DFT results

According to HSE06-D3(BJ)//r2SCAN+rVV10, the reaction Mo(PhEt)(PhEt·H)* + H2 → Mo(PhEt·H)(H2)* + PhEt (with the co-reactant's H-H bond parted) on amorphous SiO2 with 4.1 OH per nm², carrying the product of O-H* + Mo(PhEt)2 → O-Mo(PhEt)(PhEt·H)* (1.45 nm² of surface per supercell) (remark: not checked against measurements; a lower path may exist; one patch of a glass that a learned potential made; the precursor's own reaction is doubtful; the slab has a lower form) has a barrier height measured from the adsorbed state of 1.10 eV and a transition-state energy referenced to the reactants at infinite separation of 1.00 eV.
At the rev-vdW-DF2//r2SCAN+rVV10 level, the reaction B2H6(g) → BH3* + BH3(g) (dissociative adsorption) at two neighbouring atoms of a step's edge (bare Si and bare Si) on H-covered Si(001)-(2×1) with unrebonded SB step edges, apart from the reacting sites (slab model with a 4.73 nm² lateral cell) (remark: r2SCAN+rVV10 missed its lab check on barriers; a spin crossing wasn't calculated; no saddle was found) shows a ΔE‡ (from the adsorbed state) of 1.04 eV and an energetic span δE, max(Ej − Ei) with state j after state i, desorption included of 1.04 eV.
According to r2SCAN+rVV10, the reaction SiH3CH3(g) → SiH2CH3* + H* (dissociative adsorption) at two neighbouring rebonded atoms at a step's foot (bare Ge and bare Ge) on otherwise H-terminated Si(001)-(2×1) with rebonded SB steps (slab model with a 4.73 nm² lateral cell) (remark: this method missed its lab check on barriers) has a ΔE‡ (from the adsorbed state) of 0.20 eV, an apparent barrier referenced to separated reactants of -0.25 eV and a reverse barrier of 1.78 eV.
At the ωB97M-V//r2SCAN+rVV10 level, the etch step NF3(g) → F (on 1 Ti) + F (on 2 Ti) + NF (on 1 O), which frees NOF (NF3 breaking its N-F bond) on bare anatase TiO2(101) surface (periodic surface cell, 1.16 nm² in area) (remark: not checked against measurements) shows a barrier height measured from the adsorbed state of 1.18 eV, an energy of the TS referenced to the separated reactants of 0.75 eV, a reverse barrier of 4.63 eV and an overall barrier (largest rise from any state to a later one) of 1.18 eV.
At the r2SCAN on r2SCAN+rVV10 geometries level, the reaction Ta-O + HF → Ta-F + H-O of one molecule with one Ta-O bond in amorphous Ta2O5 (at one 2.06 Å bond picked for a low transition state, with the attacked Ta bonded to 5 O, and the leaving O to 2 Ta at an angle of 139° to the bond) (remark: barely checked against measurements; a learned potential made the glass; other bonds change too; probably about 0.2 eV too low, to judge by coupled cluster on molecules; the search is unsure in glasses with a metal; includes the molecule's move from another atom, where it may react more easily; next to no barrier is left with zero-point energy; the attacked bond doesn't fully break) shows a reaction barrier measured from the molecule's most stable state beside the bond of 0.02 eV.
At the HSE06-D3(BJ)//r2SCAN+rVV10 level, the etch step *Ga + *OH + HF(g) + HF(g) → *Ga-F + HF(g) + H2O(g) (HF turning OH into H2O, with a second HF as the proton's relay) on GaN(10-10) facet whose top Ga atoms each carry one OH and whose top N atoms each carry one H (simulation box with 0.99 nm² in-plane area) (remark: not checked against measurements; a higher saddle may lie on the way; the saddle covers only a later part of the step) shows an E_act (measured from the beginning of the reaction pathway) of 0.19 eV, a ΔE‡ measured from the separated reactants of -1.20 eV and a maximum energy increase from any state to any later state along the reaction path, counting desorption of 1.19 eV.
According to HSE06-D3(BJ)//r2SCAN+rVV10, the etch step *Ga + *OH + HF(g) + HF(g) → *Ga-F + HF(g) + H2O(g) (HF turning OH into H2O, with a second HF as the proton's relay) on GaAs(110), with one OH on each top Ga and one H on each top As (periodic surface cell, 1.35 nm² in area) (remark: not checked against measurements; the surface is metastable, as it has a lower form) has a barrier height measured from the adsorbed state of 0.19 eV, an energy of the TS referenced to the separated reactants of -1.18 eV, a reverse barrier from the adsorbed products of 0.23 eV and a highest overall barrier between any state and a later state, with the desorption step counted of 1.07 eV.
According to HSE06-D3(BJ)//r2SCAN+rVV10, the reaction AsH3(g) → AsH2* + H* (dissociative adsorption) at the two atoms of one dimer (bare Si and bare Si) on clean Si(001)-(2×1) with a single subsurface As dopant atom just under the site (slab model with a 2.36 nm² lateral cell) (remark: r2SCAN+rVV10 missed its lab check on barriers; its electronic state is in doubt) has a ΔE‡ (from the adsorbed state) of 0.73 eV, an apparent barrier referenced to separated reactants of -0.41 eV and a reverse barrier of 1.96 eV.
At the rev-vdW-DF2//r2SCAN+rVV10 level, the reaction Ru(chd)(CO)3 → Ru(chd)(CO)2* + CO* (Ru(chd)(CO)3 = tricarbonyl(1,3-cyclohexadiene)ruthenium) on Mo (110), bare (1.12 nm² of surface per supercell) (remark: r2SCAN+rVV10 missed its lab check on barriers) shows a barrier height measured from the adsorbed state of 0.40 eV and a transition-state energy referenced to the reactants at infinite separation of -4.69 eV.
According to rev-vdW-DF2//r2SCAN+rVV10, the reaction C (second layer) + Si (top layer) → C (top layer) + Si (second layer) (direct exchange between the top two layers; the two bonded atoms swap places directly, with no adatom or vacancy to help) on Cl-terminated Si(001)-(2×1) under +1.5% in-plane strain (slab model with a 2.44 nm² lateral cell) (remark: not checked against measurements) has an activation barrier of 2.73 eV and a reverse barrier from an intermediate of 1.61 eV.
According to optB88-vdW//r2SCAN+rVV10, the reaction CoCp2 → C10H9Co* + H* (by C-H scission; CoCp2 = bis(cyclopentadienyl)cobalt) on Cu2O(100) with 5.6 bridging OH per nm² (a model of copper's native oxide) (1.43 nm² cell) (remark: r2SCAN+rVV10 missed its lab check on barriers; a higher saddle may lie on the way) has a barrier height measured from the adsorbed state of 1.32 eV and a transition-state energy referenced to the reactants at infinite separation of 0.51 eV.
According to optB88-vdW//r2SCAN+rVV10, the reaction MoF5* + H2 → MoHF4* + HF on β-Si3N4(0001) with 6.0 OH and 6.0 NH per nm², carrying the product of O-H* + MoF6 → O-MoF5* + HF (1.50 nm² cell) (remark: not checked against measurements; the slab has a lower form) has a barrier height measured from the adsorbed state of 1.52 eV, a transition-state energy referenced to the reactants at infinite separation of 1.44 eV, a final-state energy with products adsorbed, relative to reactants at infinite separation of 0.75 eV, a reaction energy from the separated reactants to the separated products of 1.37 eV and a product desorption energy of 0.62 eV.
According to r2SCAN+rVV10, the reaction HfCl4 → HfCl3* + Cl* (dissociative adsorption) on unfunctionalized a-Al2O3 (simulation box cross-sectional area: 1.11 nm2) (remark: this method missed its lab check on barriers; one patch of a glass that a learned potential made) has an intrinsic activation energy (adsorbed state to transition state) of 0.13 eV, an E(TS) − E(separated reactants) of -3.01 eV and a reverse barrier of 0.28 eV.
At the ωB97M-V//r2SCAN+rVV10 level, the reaction BuSH → SBu* + H* (by S-H scission; BuSH = butanethiol) on amino-functionalized HfO2(001) (monoclinic phase, μ-NH2 coverage 3.8/nm², μ-OH coverage 3.8/nm²) (1.06 nm² of surface per supercell) (remark: r2SCAN+rVV10 missed its lab check on barriers; the slab has a lower form) shows a barrier height measured from the adsorbed state of 0.41 eV and a transition-state energy referenced to the reactants at infinite separation of -0.50 eV.
According to rev-vdW-DF2//r2SCAN+rVV10, the ligand transfer O* + SiF4 → O-SiF3* + F*, which hands F to a top Mo atom (originally bonded to 6 O) on bare α-MoO3(010) (1.29 nm² cell) (remark: not checked against measurements; a lower path may exist; the slab may be too thin) has a barrier height measured from the adsorbed state of 1.28 eV, an energy of the TS referenced to the separated reactants of 1.10 eV, a reverse barrier of 0.42 eV and an overall barrier (largest rise from any state to a later one) of 1.28 eV.
According to rev-vdW-DF2//r2SCAN+rVV10, the etch step CH3F(g) → CH3 (on 3 Cu) + F (on 3 Cu) (CH3F breaking its C-F bond) on uncovered Cu(111) surface (periodic surface cell, 0.88 nm² in area) (remark: not checked against measurements) has a barrier height measured from the adsorbed state of 1.33 eV, an energy of the TS referenced to the separated reactants of 1.17 eV, a reverse barrier of 1.58 eV and an overall barrier (largest rise from any state to a later one) of 1.33 eV.
According to HSE06-D3(BJ)//r2SCAN+rVV10 with a ωB97M-V cluster correction, the reaction Br* + H* → HBr(g) (recombinative desorption) at two bonded surface atoms (Ge-Br and Ge-H) on Ge(110) with H termination away from the reaction site (slab model with a 1.36 nm² lateral cell) (remark: r2SCAN+rVV10 missed its lab check on barriers) has an activation barrier of 2.15 eV, a reverse barrier from the adsorbed products of 0.15 eV and an energetic span δE, max(Ej − Ei) with state j after state i, desorption included of 2.38 eV.
According to rev-vdW-DF2//r2SCAN+rVV10, the reaction pyridine → C5H4N* + H* (by C-H scission) on W (110), bare (1.13 nm² of surface per supercell) (remark: r2SCAN+rVV10 missed its lab check on barriers) has a barrier height measured from the adsorbed state of 0.72 eV and a transition-state energy referenced to the reactants at infinite separation of -2.16 eV.